Simulation summary

1. aqueous [SiO₂F₂]²⁻ ion, singlet with a tetrahedral ligand arrangement: B3LYP-D4/C-PCM with no outer waters d(Si–F) 1.671 Å, length of the terminal Si–oxo bond 1.581 Å